Simulation summary

[DFT-r2SCAN] LiBe2BO4 [Pmn21]: ρ_calc = 2.96 g/cc, signed distance to the hull of all other phases (positive above) = 7 meV per atom, E_coh per atom = 6.10 eV/atom
[DFT-r2SCAN] Aurivillius-phase Bi₂W₂O₉ [Pbcn]: ρ_calc = 8.73 g/cc, signed distance to the hull of all other phases (positive above) = -4 meV per atom, E_coh per atom = 5.54 eV/atom
[DFT-r2SCAN] cubic NaYPd₆B [F4̄3m]: ρ_calc = 9.06 g/cc, signed distance to the hull of all other phases (positive above) = -32 meV per atom, E_coh per atom = 4.61 eV/atom, total DOS at the Fermi energy = 0.18 per eV per atom
[DFT-r2SCAN] Co3WN4 [Pmn21]: ρ_calc = 7.50 g/cc, signed distance to the hull of all other phases (positive above) = 93 meV per atom, E_coh per atom = 5.25 eV/atom